First-principles data

At the r2SCAN meta-GGA level, Ca2Ga(CN2)2N in P21/m shows a mass per unit volume of 2.92 g/cm^3, an energy above the lowest-energy combination of other phases of 70 meV per atom and an atomisation energy per atom of 5.50 eV per atom.

According to r2SCAN meta-GGA, Ca2Mn2N3H in Cmcm has a mass per unit volume of 4.01 g/cm^3, an energy above the lowest-energy combination of other phases of 72 meV per atom and an atomisation energy per atom of 4.20 eV per atom.

According to r2SCAN meta-GGA, rocksalt BiLa has a mass per unit volume of 7.82 g/cm^3, an energy above the lowest-energy combination of other phases of -269 meV per atom, an atomisation energy per atom of 4.42 eV per atom and a N(E<sub>F</sub>) of 0.07 per eV per atom.

At the r2SCAN meta-GGA level, N<sub>2</sub>Ta<sub>3</sub> in No. 167 shows a mass per unit volume of 15.45 g/cm^3, an energy above the lowest-energy combination of other phases of 101 meV per atom, an atomisation energy per atom of 7.75 eV per atom and a N(E<sub>F</sub>) of 0.45 per eV per atom.

According to r2SCAN+U+rVV10, H<sub>2</sub>Ni<sub>4</sub>O<sub>5</sub> in No. 164 has a mass per unit volume of 5.75 g/cm^3 and an energy above the lowest-energy combination of other phases of 14 meV per atom.

According to r2SCAN+rVV10, AgBi<sub>4</sub>GaSn<sub>2</sub> in No. 160 has a mass per unit volume of 8.55 g/cm^3, an energy above the lowest-energy combination of other phases of 80 meV per atom, an atomisation energy per atom of 2.84 eV per atom and a N(E<sub>F</sub>) of 0.23 per eV per atom.

According to r2SCAN meta-GGA, VCo7 in P-6m2 has a mass per unit volume of 8.87 g/cm^3, an energy above the lowest-energy combination of other phases of 66 meV per atom, an atomisation energy per atom of 4.69 eV per atom and a N(E<sub>F</sub>) of 0.81 per eV per atom.

At the r2SCAN meta-GGA level, Ge<sub>5</sub>Pt<sub>4</sub> in No. 62 shows a mass per unit volume of 12.30 g/cm^3, an energy above the lowest-energy combination of other phases of 7 meV per atom, an atomisation energy per atom of 5.11 eV per atom and a N(E<sub>F</sub>) of 0.25 per eV per atom.

At the r2SCAN+rVV10 level, MoP<sub>2</sub>S<sub>2</sub> in No. 194 shows a mass per unit volume of 3.84 g/cm^3, an energy above the lowest-energy combination of other phases of 22 meV per atom and an atomisation energy per atom of 4.42 eV per atom.

According to r2SCAN meta-GGA, Mo<sub>2</sub>N<sub>4</sub>Zn<sub>3</sub> in No. 156 has a mass per unit volume of 7.47 g/cm^3, an energy above the lowest-energy combination of other phases of 27 meV per atom, an atomisation energy per atom of 4.23 eV per atom and a N(E<sub>F</sub>) of 0.10 per eV per atom.

According to r2SCAN meta-GGA, Ag<sub>2</sub>F<sub>6</sub>K in No. 83 has a mass per unit volume of 4.07 g/cm^3, an atomisation energy per atom of 3.02 eV per atom and a N(E<sub>F</sub>) of 0.174 per eV per atom.

According to r2SCAN+U, O<sub>5</sub>RuV<sub>2</sub> in No. 7 has a mass per unit volume of 5.66 g/cm^3 and an energy above the lowest-energy combination of other phases of 58 meV per atom.

At the r2SCAN+rVV10 level, BiSSb in No. 156 shows a mass per unit volume of 7.00 g/cm^3, an energy above the lowest-energy combination of other phases of 31 meV per atom, an atomisation energy per atom of 3.03 eV per atom and a N(E<sub>F</sub>) of 0.05 per eV per atom.

At the r2SCAN+rVV10 level, AgBi<sub>2</sub>Te<sub>4</sub> in No. 164 shows a mass per unit volume of 7.54 g/cm^3, an energy above the lowest-energy combination of other phases of 41 meV per atom, an atomisation energy per atom of 2.78 eV per atom and a N(E<sub>F</sub>) of 0.38 per eV per atom.

At the r2SCAN+rVV10 level, PdCu2Bi in P1 shows a mass per unit volume of 10.86 g/cm^3, an energy above the lowest-energy combination of other phases of 26 meV per atom, an atomisation energy per atom of 3.94 eV per atom and a N(E<sub>F</sub>) of 0.38 per eV per atom.

At the r2SCAN meta-GGA level, ScMnC2 in Amm2 shows a mass per unit volume of 4.65 g/cm^3, an energy above the lowest-energy combination of other phases of 75 meV per atom, an atomisation energy per atom of 5.94 eV per atom and a N(E<sub>F</sub>) of 0.21 per eV per atom.

According to r2SCAN meta-GGA, Ba<sub>2</sub>Be<sub>3</sub>Cs<sub>3</sub>F<sub>13</sub> in No. 176 has a mass per unit volume of 4.35 g/cm^3, an energy above the lowest-energy combination of other phases of 37 meV per atom and an atomisation energy per atom of 4.98 eV per atom.

According to r2SCAN meta-GGA, Bi<sub>2</sub>O<sub>7</sub>Pt<sub>2</sub> pyrochlore has a mass per unit volume of 10.79 g/cm^3, an energy above the lowest-energy combination of other phases of 11 meV per atom and an atomisation energy per atom of 4.23 eV per atom.

According to r2SCAN+rVV10, In2SnO5 in P-1 has a mass per unit volume of 7.24 g/cm^3, an energy above the lowest-energy combination of other phases of 45 meV per atom and an atomisation energy per atom of 4.76 eV per atom.

At the r2SCAN+rVV10 level, As<sub>3</sub>S<sub>6</sub>Sc in No. 4 shows a mass per unit volume of 3.16 g/cm^3, an energy above the lowest-energy combination of other phases of 81 meV per atom and an atomisation energy per atom of 3.79 eV per atom.

According to r2SCAN meta-GGA, NbO<sub>8</sub>Ta<sub>2</sub> in No. 1 has a mass per unit volume of 6.61 g/cm^3 and an atomisation energy per atom of 6.95 eV per atom.

According to r2SCAN meta-GGA, O<sub>4</sub>RuTi in No. 109 has a mass per unit volume of 5.59 g/cm^3, an energy above the lowest-energy combination of other phases of 44 meV per atom and an atomisation energy per atom of 5.94 eV per atom.

According to r2SCAN+rVV10, BiO<sub>6</sub>Sc<sub>3</sub> in No. 54 has a mass per unit volume of 5.62 g/cm^3, an energy above the lowest-energy combination of other phases of 70 meV per atom and an atomisation energy per atom of 6.43 eV per atom.

At the r2SCAN meta-GGA level, CuO<sub>6</sub>SbTi<sub>2</sub> in No. 157 shows a mass per unit volume of 4.43 g/cm^3, an energy above the lowest-energy combination of other phases of 70 meV per atom and an atomisation energy per atom of 5.66 eV per atom.

According to r2SCAN meta-GGA, B<sub>2</sub>Pd<sub>3</sub> in No. 14 has a mass per unit volume of 9.33 g/cm^3, an energy above the lowest-energy combination of other phases of 50 meV per atom, an atomisation energy per atom of 5.14 eV per atom and a N(E<sub>F</sub>) of 0.27 per eV per atom.

According to r2SCAN+U, Ni<sub>2</sub>O<sub>8</sub>Te<sub>3</sub> in No. 15 has a mass per unit volume of 5.64 g/cm^3 and an energy above the lowest-energy combination of other phases of -19 meV per atom.

According to r2SCAN+rVV10, Sb<sub>2</sub>Sn<sub>2</sub>Zn in No. 16 has a mass per unit volume of 5.70 g/cm^3, an energy above the lowest-energy combination of other phases of 5 meV per atom, an atomisation energy per atom of 2.90 eV per atom and a N(E<sub>F</sub>) of 0.01 per eV per atom.

At the r2SCAN+rVV10 level, AsBF<sub>6</sub> in No. 4 shows a mass per unit volume of 2.67 g/cm^3, an energy above the lowest-energy combination of other phases of 13 meV per atom and an atomisation energy per atom of 4.48 eV per atom.

At the r2SCAN+rVV10 level, InMgSe<sub>2</sub> in No. 139 (without spin polarization) shows a mass per unit volume of 5.46 g/cm^3, an atomisation energy per atom of 3.46 eV per atom and a N(E<sub>F</sub>) of 0.362 per eV per atom.

According to r2SCAN+rVV10, NdAlBi2 in I4122 has a mass per unit volume of 8.54 g/cm^3, an energy above the lowest-energy combination of other phases of 40 meV per atom and a N(E<sub>F</sub>) of 0.23 per eV per atom.

According to r2SCAN+U+rVV10, I<sub>5</sub>VY in No. 12 has a mass per unit volume of 4.86 g/cm^3 and an energy above the lowest-energy combination of other phases of 22 meV per atom.

At the r2SCAN+rVV10 level, Cr2NbN2 in C2/m shows a mass per unit volume of 6.72 g/cm^3, an atomisation energy per atom of 5.40 eV per atom and a N(E<sub>F</sub>) of 0.349 per eV per atom.